Simulation summary

[r2SCAN+rVV10] RbGa3S5 (space group P21/c): net magnetic moment = 0.00 μB/atom
[r2SCAN meta-GGA] ReRuOsB6 (space group Amm2): net magnetic moment = 0.00 μB/atom
[r2SCAN+U] Mn2FeO3 (space group P2): net magnetic moment = 0.00 μB/atom
[r2SCAN meta-GGA] perovskite SrMoO3 (space group Pm-3m): net magnetic moment = 0.00 μB/atom
[r2SCAN meta-GGA] Ru3Ir (space group P63/mmc): net magnetic moment = 0.00 μB/atom
[HSEsol] Cs2ZnO2 (space group Ibam): net magnetic moment = 0.00 μB/atom
[r2SCAN meta-GGA] CaTa2SbO3N3 (space group R3): net magnetic moment = 0.00 μB/atom
[rev-vdW-DF2] BaCa2Bi3 (space group Cmcm): net magnetic moment = 0.00 μB/atom
[r2SCAN+rVV10] Cs2OTe2 (space group Cc): net magnetic moment = 0.00 μB/atom
[r2SCAN meta-GGA] ZnGa6 (space group R-3): net magnetic moment = 0.00 μB/atom
[r2SCAN meta-GGA] SrCaPt2Cd (space group Pnma): net magnetic moment = 0.00 μB/atom
[r2SCAN meta-GGA] NaAgF4 (space group I4/mcm): net magnetic moment = 0.00 μB/atom
[r2SCAN meta-GGA] InPS4 (space group I-4): net magnetic moment = 0.00 μB/atom
[HSE06+D3] BS (space group C2/m): net magnetic moment = 0.00 μB/atom
[r2SCAN meta-GGA] Mg3NbNi8Ga3Ge (space group Pm-3m): net magnetic moment = 0.00 μB/atom
[r2SCAN meta-GGA] Tl4Pb2Bi (space group Immm): net magnetic moment = 0.00 μB/atom